At the SevenNet-l3i5 (machine-learned potential) level, Mg4Sc4CoNi in Cmmm shows a transverse sound velocity v_t of the polycrystalline aggregate of 2.458 km s⁻¹ and an elastic-constant Debye temperature T_D of 302.4 K.
At the r2SCAN level, CoPd2Se4 in C2/m shows a transverse sound velocity v_t of the polycrystalline aggregate of 2.020 km s⁻¹ and an elastic-constant Debye temperature T_D of 257.8 K.
At the r2SCAN level, La3YPtCu3 in Pmm2 shows a transverse sound velocity v_t of the polycrystalline aggregate of 1.316 km s⁻¹ and an elastic-constant Debye temperature T_D of 152.9 K.
According to PET-OMat-S (machine-learned potential), La3YCo2In2 in Cm has a transverse sound velocity v_t of the polycrystalline aggregate of 1.744 km s⁻¹ and an elastic-constant Debye temperature T_D of 194.2 K.
At the MACE-MPA-0 (machine-learned potential) level, Hf2ZrO in C2 shows a transverse sound velocity v_t of the polycrystalline aggregate of 2.485 km s⁻¹ and an elastic-constant Debye temperature T_D of 319.2 K.
At the PET-OMAD-S (machine-learned potential) level, Ba2CaB2Se3S3 in P1 shows a transverse sound velocity v_t of the polycrystalline aggregate of 2.015 km s⁻¹ and an elastic-constant Debye temperature T_D of 229.8 K.
At the MACE-MPA-0 (machine-learned potential) level, Zr3TiGe2 in Fmm2 shows a transverse sound velocity v_t of the polycrystalline aggregate of 3.166 km s⁻¹ and an elastic-constant Debye temperature T_D of 390.9 K.
According to PET-OMAD-S (machine-learned potential), Ir3Rh3TiAl in Fmmm has a transverse sound velocity v_t of the polycrystalline aggregate of 3.062 km s⁻¹ and an elastic-constant Debye temperature T_D of 423.7 K.